First-principles data

With transition-state theory on rev-vdW-DF2//r2SCAN+rVV10, we obtain for the reaction [C2H3O2]* + HfCpCl3 → Cl* + [C2H3O2]Hf(C5H5)Cl2* (HfCpCl3 = trichloro(cyclopentadienyl)hafnium) at a full inhibitor layer of acetic acid (bound by AcOH → C2H3O2* + ½ H2; 7.4 per nm²), less one molecule per cell, on bare W(110) (1.48 nm² cell, gas at 10 Pa) (remark: not checked against measurements; a product has no bond to the surface, and might desorb; an unconfirmed saddle; with estimated vibrations) a log10 of the reverse rate constant in s⁻¹ (250 °C) of -4.9.